First-principles data

With r2SCAN, we obtain for orthorhombic Pd2Cu5Ga (space group Pbam) a formation energy of -0.23 eV per atom.

Calculations on tetragonal BeZnGe2As4 (103) (space group I-4) with r2SCAN (remark: may be polar) yield a surface energy of 0.89 J/m².

With r2SCAN, we obtain for cubic HfZr3O (space group Pm-3m) a root-mean-square Fermi velocity of 4.75 10⁵ m/s, a plasma frequency along a of 4.63 eV, a plasma frequency along b of 4.63 eV and a plasma frequency along c of 4.63 eV.

With r²SCAN+rVV10, we obtain for triclinic AuBr2 (space group P-1) a formation energy of -0.15 eV per atom.

With r2SCAN, we obtain for orthorhombic gallium vanadate (space group Cmcm) a density of 4.46 g/cm³, an energy above competing phases of -15 meV/atom and a cohesive energy of 5.48 eV/atom.

With HSE06, we obtain for orthorhombic ordered Mg0.75Zn0.25Se (space group Pmn2_1) a formation energy of -1.27 eV per atom.

Calculations on orthorhombic Nd2Co2In (041) (space group Cmmm) with r2SCAN yield a work function of 3.39 eV.

Calculations on Hf4CN3 (space group R-3m) with r2SCAN yield a volume of 11.8 Å³ per atom.